crystal	symmetry	method	remark	heat of formation [eV atom⁻¹]	expt.
CuO	P42/mmc	PBEsol	-	-0.58	CuO (C2/c): formation enthalpy = -162 kJ/mol (single crystal, 298.15 K)
ZnHgSeSO8	Pm	PBEsol	-	-1.02	-
ZrTiFe2H2	Amm2	r2SCAN	doubtful: it includes the strain energy of another functional's geometry	-0.08	-
In2Cu2SSe3	C2	PBEsol	doubtful: it includes the strain energy of another functional's geometry	-0.43	-
GaInO3	R32	r2SCAN	doubtful: it includes the strain energy of another functional's geometry	-1.91	-
Hf2ZnMgO6	R3	PBE	-	-2.93	-
IrWO4	I41md	SCAN	doubtful: it includes the strain energy of another functional's geometry	-1.45	-
CdHgZnTe3	P3m1	PBE+D3(BJ)	doubtful: it includes the strain energy of another functional's geometry	-0.26	-
Li4GeO4	Cmcm	PBEsol	-	-2.05	-
InBP2	R3m	PET-OMat-S (machine-learned potential)	-	0.14	-
Ni6PSn2	P-62m	LDA	-	-0.27	-
NiFe3Sb3As5	Pm	PET-OMat-S (machine-learned potential)	-	-0.13	-
Ta2WRu	P4/mmm	WC	doubtful: it includes the strain energy of another functional's geometry	-0.28	-
Ga4As3P	P-43m	WC	-	-0.32	-
Ta2O5	Pmmn	revPBE	doubtful: it includes the strain energy of another functional's geometry	-2.71	Ta2O5 (phase not stated): formation enthalpy = -2090 kJ/mol (298 K)
GeSiS2O2	C2	PBE	-	-1.22	-
PdPtSe2S2	P-1	LDA	doubtful: it relaxed to a cell whose proportions differ from the given one's by over 8%	-0.27	-
NiPt2Pd3Ge3	Pm	LDA	doubtful: it includes the strain energy of another functional's geometry	-0.47	-
1T-PtSe2	-	SCAN	doubtful: it includes the strain energy of another functional's geometry	-0.49	-
SnNa2O3	C2/c	r2SCAN+D3(BJ)	doubtful: it includes the strain energy of another functional's geometry	-1.99	SnNa2O3 (phase not stated): formation enthalpy = -276 kcal/mol (298 K)
SnGe2	Imm2	PBE+D3	-	0.05	-
Au3AsS3	R3c	SevenNet-l3i5 (machine-learned potential)	-	-0.06	-
Sr2PbO4-type SnCd2O4	-	LDA	doubtful: it includes the strain energy of another functional's geometry	-1.50	-
AlGaNP	R3m	r2SCAN+D3(BJ)	doubtful: it includes the strain energy of another functional's geometry	-0.50	-
Ga9RbCs2	I-4m2	PET-OMat-S (machine-learned potential)	-	-0.16	-
Pb4HfZrSn2O12	Amm2	PBEsol	-	-2.00	-
Zr2HfN3	P-3m1	PBE	doubtful: it includes the strain energy of another functional's geometry	-1.79	-
Li2GeO3	Cmc21	RPBE	doubtful: it includes the strain energy of another functional's geometry	-1.80	-
MgBaNa2P2O8	P-3	PBE+D3	doubtful: it includes the strain energy of another functional's geometry	-2.80	-
WS3	P4/ncc	rev-vdW-DF2	-	-0.41	-
TiZrSe3S	Amm2	MACE-MPA-0 (machine-learned potential)	-	-1.12	-
Sn2HfGeO8	P2/m	PBEsol	-	-2.21	-